Simulation summary

We ran HSE06 hybrid DFT on Be on C's site in C (Fd-3m) (charge 0, spin 1, about Cs symmetry, nucleus: C with 3 C at 1.49 to 1.52 Å and 1 Be at 1.64 Å, 2.74 Å from the atom with the most spin) and found that its principal ¹³C hyperfine value (smallest in size) is 8.38 MHz, its principal ¹³C hyperfine value (middle in size) is 9.23 MHz, its principal ¹³C hyperfine value (largest in size) is 38.1 MHz and its core-polarization part of the isotropic ¹³C hyperfine coupling is -11.0 MHz.